Calculated properties

Task: estimate the PET-OMat-S (machine-learned potential) result for CdGaAsSe [R3m, no. 160].
Answer: formation energy -0.4 eV per atom

Q: What does LDA give for ordered PbS0.5Se0.5 [C2/m, no. 12]?
A: The formation energy is -0.6 eV per atom.

Q: What does HSE06 give for NbTa5 [Cmmm, no. 65]?
A: The formation energy is 0.0 eV per atom.

Task: estimate the HSE06 result for Sc2TiZn [P4/mmm, no. 123].
Answer: formation energy -0.1 eV per atom

Q: What does PET-OMat-S (machine-learned potential) give for Al2RuCu [Fm-3m, no. 225]?
A: The formation energy is -0.4 eV per atom.

Task: estimate the PET-MAD-S 1.6 (machine-learned potential) result for LuNbS4 [P2/c, no. 13].
Answer: formation energy -1.5 eV per atom

Task: estimate the LDA result for SrCuGe2 [R-3m] (remark: doubtful: it includes the strain energy of another functional's geometry).
Answer: formation energy -0.4 eV per atom

In experiments on CsHSe (Pm-3m), the formation enthalpy is -36.7 kcal/mol (298 K).
Task: estimate the PBEsol result for CsHSe [P2_1/m, no. 11].
Answer: formation energy -0.7 eV per atom

Q: What does LDA give for KRhSe2 [P-3m1] (remark: doubtful: it includes the strain energy of another functional's geometry)?
A: The formation energy is -0.7 eV per atom.

Task: estimate the RPA@r2SCAN result for ordered Si0.5Ge0.5 [P-6m2, no. 187].
Answer: formation energy 0.0 eV per atom

Q: What does PBEsol give for Cd7ZnTe8 [P3m1]?
A: The formation energy is -0.4 eV per atom.

Task: estimate the PET-OMAD-S (machine-learned potential) result for GeSiS2Se2 [C2, no. 5].
Answer: formation energy -0.4 eV per atom